compound & system & theory & theoretical smallest direct gap [eV] \\
\hline
cubic perovskite SrZrO$_3$ & under an applied pressure of 6 GPa & rSCAN & 4.219 \\